Computed values

- Pd8 Se1 Zn2 (P4/mmm), neutral selenium vacancy defect (v(Se)), supercell size: 44 atoms: DFT (r2SCAN) mean radial displacement of the defect's first coordination shell (positive outward) -0.111 Å, maximum displacement of a host atom from its unrelaxed position 0.123 Å
- Dion–Jacobson phase CsSr2Nb3O10, neutral strontium vacancy defect (v(Sr)), supercell size: 32 atoms: DFT (r2SCAN) mean radial displacement of the defect's first coordination shell (positive outward) 0.069 Å, maximum displacement of a host atom from its unrelaxed position 0.139 Å